Simulation summary

Crystal  Symmetry  Case  Theory  ΔEf [eV]
tetragonal uranium palladium antimonide (UPdSb2)  P4/nmm, No. 129  Pd_i^{×} defect, 32-atom simulation cell, with respect to the elemental phases  DFT (PBEsol)  0.6